Calculated properties

crystal & space group & case & method & average nearest-neighbour interatomic distance [Å] & film thickness (nucleus to nucleus) [Å] & shortest nearest-neighbor distance [Å] \\
\hline
tetragonal Mo1 N1 Ti1(100) surface & P4/nmm, No. 129 & 6.1 Å thick film & r2SCAN meta-GGA & 2.015 & 4.489 & 1.923 \\
monoclinic Nb1 O4 Y1(010) surface & P2/c, No. 13 & 10.8 Å thick film & HSE06 hybrid DFT & 1.922 & 10.12 & 1.820 \\